Simulation summary

r2SCAN+rVV10 gives V3AsSe3 [Cm] a cell volume per atom of 18 A^3/atom.

r2SCAN+U gives CuMgFeO3 [P2_1/c, monoclinic] a max. atomic moment of 3.84 μ_B, a magnetic polarization J of 0.00 T and a FM stabilisation energy against the most favourable competing order of -66 meV per magnetic atom.

r2SCAN meta-GGA gives La3MoN5 [P4/ncc, tetragonal] (spin polarization neglected) a ΔHf of -1.4 eV per atom.

r2SCAN meta-GGA predicts that a (11-20)-oriented surface of HfNbMn3Ge [P6_3mc, hexagonal] has an electron work function of 4.0 eV.

r2SCAN+U predicts that BaNi2Cl6 [P2_1/m, monoclinic] has a cell volume per atom of 24 A^3/atom.

r2SCAN meta-GGA predicts that CoAgSnGe2 [P2/c] has a magnetization M of 0.0 μ_B/atom.

r2SCAN+DMFT at 600 K with a fixed double counting predicts that V4MnFe2 [P4/mmm, tetragonal] (double counting: fixed, bands: r2scan, kelvin: 600) has a percentage of magnetic-ion-derived states at the poorer edge of the DMFT gap Eg, reported as 0 if Eg is zero or set by a wide band of 0.00 %.

r2SCAN meta-GGA predicts that the (110) surface of NbO2 [I41/a] has an electron work function of 3.9 eV.